{"compound": "amorphous InGaZnO4 (a-InGaZnO4)", "system": "O atom (bonded to 1 In, 1 Ga and 2 Zn; 3.02 Å from the defect) at an O vacancy holding one H (charge -1; as H on metal; the missing O was bonded to 1 In and 3 Ga; nearest metals Ga at 2.0 Å, Ga at 2.2 Å, Ga at 2.5 Å, In at 2.5 Å and In at 2.9 Å)", "method": "r²SCAN", "remark": "not checked against measurements; a learned potential made the glass; metals trap two of the electrons, and in HSE06 such forms are almost never as stable as charge +1; without the cell's charged background, about 0.2 eV higher per unit of positive charge; with the core hole its sign may differ", "initial-state ΔBE(O 1s) vs. the O mean in the defect-free film [eV]": -0.18, "initial-state chemical shift of the O 1s XPS binding energy from the same atom's defect-free value [eV]": 0.07}
{"compound": "amorphous multicomponent oxide with In, Ga and Zn cations in a mole ratio of 2:1:2", "system": "O atom (bonded to 1 Ga and 3 Zn; 3.45 Å from the defect) at interstitial H (charge -1; as a hydroxyl; nearest metals Ga at 2.4 Å, Zn at 2.4 Å, Zn at 2.6 Å, Zn at 2.7 Å and Zn at 2.9 Å)", "method": "r²SCAN", "remark": "not checked against measurements; a learned potential made the glass; metals trap two of the electrons, and in HSE06 such forms are almost never as stable as charge +1; includes a lasting rearrangement of the glass; without the cell's charged background, about 0.2 eV higher per unit of positive charge; with the core hole its sign may differ", "initial-state ΔBE(O 1s) vs. the O mean in the defect-free film [eV]": 0.25, "initial-state chemical shift of the O 1s XPS binding energy from the same atom's defect-free value [eV]": 0.08}
{"compound": "amorphous In-Ga-Zn oxide (In:Ga:Zn = 3:1:1)", "system": "O atom (neighbours Ga at 1.86 Å (which has 4 O), In at 2.09 Å (5 O), In at 2.17 Å (6 O), In at 2.60 Å (6 O)), defect-free, quenched sample 3", "method": "r²SCAN", "remark": "not checked against measurements; a learned potential made the glass", "initial-state ΔBE(O 1s) vs. the O mean in the defect-free film [eV]": -0.01}
{"compound": "amorphous Ga2O3 (a-Ga2O3)", "system": "O atom (bonded to 3 Ga; 3.46 Å from the defect) at an O vacancy (charge +2; the missing O was bonded to 2 Ga; nearest metals Ga at 2.4 Å, Ga at 2.7 Å, Ga at 3.0 Å, Ga at 3.3 Å and Ga at 3.5 Å)", "method": "r²SCAN", "remark": "not checked against measurements; a learned potential made the glass; without the cell's charged background, about 0.2 eV higher per unit of positive charge; with the core hole its sign may differ", "initial-state ΔBE(O 1s) vs. the O mean in the defect-free film [eV]": -0.41, "initial-state chemical shift of the O 1s XPS binding energy from the same atom's defect-free value [eV]": 0.17}
{"compound": "amorphous multicomponent oxide with In, Ga and Zn cations in a mole ratio of 1:1:4", "system": "O atom (bonded to 2 In and 2 Zn; 3.24 Å from the defect) at an O vacancy holding one H (charge -1; as H on metal; the missing O was bonded to 4 Zn; nearest metals Zn at 1.9 Å, Zn at 2.1 Å, Zn at 2.1 Å, Zn at 2.8 Å and Zn at 3.0 Å)", "method": "r²SCAN", "remark": "not checked against measurements; a learned potential made the glass; it may ionize in a larger cell; metals trap two of the electrons, and in HSE06 such forms are almost never as stable as charge +1; without the cell's charged background, about 0.2 eV higher per unit of positive charge; with the core hole its sign may differ", "initial-state ΔBE(O 1s) vs. the O mean in the defect-free film [eV]": 0.20, "initial-state chemical shift of the O 1s XPS binding energy from the same atom's defect-free value [eV]": -0.24}
{"compound": "amorphous multicomponent oxide with In, Ga and Zn cations in a mole ratio of 1:3:2", "system": "O atom (bonded to 2 Ga and 1 Zn; 2.94 Å from the defect) at an O vacancy (charge +2; the missing O was bonded to 1 In, 1 Ga and 2 Zn; nearest metals In at 2.4 Å, Zn at 2.5 Å, Zn at 2.8 Å, Ga at 3.0 Å and Ga at 3.3 Å)", "method": "r²SCAN", "remark": "not checked against measurements; a learned potential made the glass; without the cell's charged background, about 0.2 eV higher per unit of positive charge; with the core hole its sign may differ", "initial-state ΔBE(O 1s) vs. the O mean in the defect-free film [eV]": 0.03, "initial-state chemical shift of the O 1s XPS binding energy from the same atom's defect-free value [eV]": 0.16}
{"compound": "a-GaZnO (Ga:Zn = 1:1)", "system": "O atom (bonded to 2 Ga and 1 Zn; 3.25 Å from the defect) at interstitial H (charge +1; as a hydroxyl; nearest metals Ga at 2.4 Å, Ga at 2.5 Å, Ga at 2.5 Å, Zn at 2.6 Å and Zn at 2.7 Å)", "method": "r²SCAN", "remark": "not checked against measurements; a learned potential made the glass; without the cell's charged background, about 0.2 eV higher per unit of positive charge; with the core hole its sign may differ", "initial-state ΔBE(O 1s) vs. the O mean in the defect-free film [eV]": 0.40, "initial-state chemical shift of the O 1s XPS binding energy from the same atom's defect-free value [eV]": 0.17}
{"compound": "a-InZnO (In:Zn = 1:2)", "system": "O atom (neighbours Zn at 2.00 Å (which has 4 O), In at 2.05 Å (5 O), In at 2.10 Å (5 O); 2.54 Å from the defect) at an O vacancy holding one H (charge +1; as H on metal; the missing O was bonded to 2 In and 2 Zn; nearest metals Zn at 2.0 Å, Zn at 2.1 Å, In at 2.1 Å, In at 2.4 Å and Zn at 3.4 Å)", "method": "r²SCAN", "remark": "not checked against measurements; a learned potential made the glass; without the cell's charged background, about 0.2 eV higher per unit of positive charge; with the core hole its sign may differ", "initial-state ΔBE(O 1s) vs. the O mean in the defect-free film [eV]": 0.00, "initial-state chemical shift of the O 1s XPS binding energy from the same atom's defect-free value [eV]": 0.62}